{"compound": "non-crystalline Si0.77Ba0.23O1.77", "method": "r2SCAN+rVV10", "remark": "a learned potential made the glass", "mass per unit volume [g/cc]": 3.149, "elastic modulus (E) [GPa]": 54.6, "average cation coordination number": 4.70, "bond length averaged over all bonds [angstrom]": 2.034, "ΔE_form [eV/atom]": -3.08}
{"compound": "amorphous B49Mg27Si24 oxynitride with 20% N", "method": "r2SCAN+rVV10", "remark": "a learned potential made the glass", "bond length averaged over all bonds [angstrom]": 1.689, "ΔE_form [eV/atom]": -2.37}
{"compound": "non-crystalline Al0.52Hf0.27Sc0.16Si0.05O1.66", "method": "DFT (r2SCAN)", "remark": "a learned potential made the glass", "ε(0)": 13.0}
{"compound": "non-crystalline As0.06Sb0.17Se0.647S0.123", "method": "a learned potential", "density (d) [g/cc]": 4.459, "number density of atoms [atoms/nm³]": 33.47}
{"compound": "non-crystalline In0.66Sn0.23Al0.11O1.615", "method": "DFT (r2SCAN)", "remark": "a learned potential made the glass", "ε(0)": 14.8}
{"compound": "non-crystalline Al0.68Hf0.2Nb0.12O1.72", "method": "r2SCAN with HSE06's shift", "remark": "a learned potential made the glass", "theoretical Tauc bandgap Eg [eV]": 4.53, "n(633 nm)": 1.883}
{"compound": "amorphous C90Si10 at 3.299 g/cm³", "method": "r2SCAN+rVV10", "remark": "a learned potential made the glass", "elastic modulus (E) [GPa]": 645, "average number of nearest neighbors per atom": 3.91, "bond length averaged over all bonds [angstrom]": 1.616, "ΔE_form [eV/atom]": 0.605, "hydrostatic pressure [GPa]": 13}
{"compound": "non-crystalline Hf0.74Al0.18La0.08O1.87", "method": "r2SCAN+rVV10", "remark": "a learned potential made the glass", "mass per unit volume [g/cc]": 8.363, "elastic modulus (E) [GPa]": 138, "average cation coordination number": 6.17, "bond length averaged over all bonds [angstrom]": 2.110, "ΔE_form [eV/atom]": -3.65}
{"compound": "non-crystalline Ga0.24Sb0.18Se0.58", "method": "r2SCAN with HSE06's shift", "remark": "a learned potential made the glass; this method failed a lab check: Tauc gap, between like materials", "theoretical Tauc bandgap Eg [eV]": 1.45}
{"compound": "non-crystalline Al0.5Y0.26Si0.24O1.62", "method": "DFT (r2SCAN)", "remark": "a learned potential made the glass", "ε(0)": 10.2}
{"compound": "non-crystalline Ga0.72Mg0.18Sn0.1O1.46", "method": "r2SCAN+rVV10", "remark": "a learned potential made the glass", "mass per unit volume [g/cc]": 5.131, "elastic modulus (E) [GPa]": 117, "average cation coordination number": 4.75, "bond length averaged over all bonds [angstrom]": 1.938, "ΔE_form [eV/atom]": -2.12}
{"compound": "amorphous Ge31Te55.2Se13.8", "method": "hybrid DFT (HSE06)", "remark": "a learned potential made the glass", "theoretical band gap excluding tail states [eV]": 1.42}
{"compound": "amorphous Ge32Sb30S38", "method": "r2SCAN with HSE06's shift", "remark": "a learned potential made the glass", "n(1550 nm)": 4.006}
{"compound": "non-crystalline Zn0.53In0.47O1.23", "method": "r2SCAN+rVV10", "remark": "a learned potential made the glass", "mass per unit volume [g/cc]": 6.319, "elastic modulus (E) [GPa]": 103, "average cation coordination number": 4.83, "bond length averaged over all bonds [angstrom]": 2.079, "ΔE_form [eV/atom]": -1.66}
{"compound": "non-crystalline Ge0.36Sb0.17Te0.32S0.15", "method": "r2SCAN with HSE06's shift", "remark": "a learned potential made the glass", "n(1550 nm)": 4.670}
{"compound": "non-crystalline Hf0.4Ba0.36Ti0.24O1.64", "method": "DFT (r2SCAN)", "remark": "a learned potential made the glass", "ε(0)": 17.1}
{"compound": "non-crystalline HfAlSiOxNy (Hf:Al:Si = 75:13:12, O:N = 84:16)", "method": "DFT (r2SCAN)", "remark": "a learned potential made the glass", "ε(0)": 17.6}
{"compound": "non-crystalline Ge0.33Te0.14Se0.53", "method": "DFT (r2SCAN)", "remark": "a learned potential made the glass", "ε(0)": 10.7}
{"compound": "non-crystalline SiO2", "method": "DFT (r2SCAN)", "remark": "a learned potential made the glass", "energy of formation per atom [eV/atom]": -2.914}
{"compound": "non-crystalline Zr0.63Ti0.37O2", "method": "r2SCAN with HSE06's shift", "remark": "a learned potential made the glass", "theoretical Tauc bandgap Eg [eV]": 4.34, "n(633 nm)": 2.267}
{"compound": "non-crystalline SiBaOxNy (Si:Ba = 65:35, O:N = 45:55)", "method": "r2SCAN with HSE06's shift", "remark": "a learned potential made the glass", "theoretical Tauc bandgap Eg [eV]": 3.90, "n(633 nm)": 1.879}
{"compound": "non-crystalline Ge0.25As0.17Te0.14Se0.44", "method": "r2SCAN with HSE06's shift", "remark": "a learned potential made the glass; this method failed a lab check: Tauc gap, between like materials", "theoretical Tauc bandgap Eg [eV]": 1.10}
{"compound": "non-crystalline Ge0.42Sb0.2Te0.38", "method": "r2SCAN with HSE06's shift", "remark": "a learned potential made the glass", "n(1550 nm)": 5.114}
{"compound": "non-crystalline Ta0.53Si0.25Sr0.22O2.045", "method": "DFT (r2SCAN)", "remark": "a learned potential made the glass", "ε(0)": 12.7}